Calculated properties

LuYCr2O8 (space group I-4m2); r2SCAN+U; Li insertion capacity 105 mAh/g; average Li intercalation voltage 2.74 V
Co6OF11 (space group Amm2); derived from the filling of voids (a learned potential's choice of filling); Li insertion capacity 46 mAh/g